{"formula": "ordered Zr0.5Ti0.5O2", "sg": "#26", "case": "P_O (next to 1 Ti and 2 Zr), 1 in 16", "xc": "DFT (PBEsol)", "unit-cell parameter a [angstrom]": 3.811, "unit cell dimension b [angstrom]": 9.502, "c [angstrom]": 5.959, "average bond length at the dopant site (3 nearest neighbors) [angstrom]": 2.667, "relative variation of the volume per atom [%]": -2.309}
{"formula": "FeB-type titanium monosilicide(0 1 0) surface", "sg": "#62", "case": "5.4 Å film", "xc": "DFT (PBEsol)", "average nearest-neighbour interatomic distance [angstrom]": 2.431, "z_max − z_min of the slab's atomic positions [angstrom]": 3.858, "smallest interatomic separation [angstrom]": 2.361}